DFT results

DFT-PBEsol run on tetragonal intermetallic WTaMoRu [P4mm], in the TiTaMoRu lattice finished: density of states within about 0.2 eV of the Fermi level = 0.664 states/eV per atom, mean Fermi velocity = 3.720 10⁵ m/s, Drude plasma energy (mean over directions) = 4.176 eV, Drude plasma energy (in the basal plane) = 4.343 eV, Drude plasma energy (along c) = 3.820 eV, resistivity times mean free path, ρλ (mean over directions) = 12.45 10⁻¹⁶ Ω m²